According to HSE06 hybrid DFT, ZnCoIr2(11-20) (space group R3m) (4.0 Å slab) has a density of states within about 0.2 eV of the Fermi level of 0.282 states/eV per atom, a spin polarisation near the Fermi level of -27.75 % and a largest spin moment on one atom of 2.341 μB.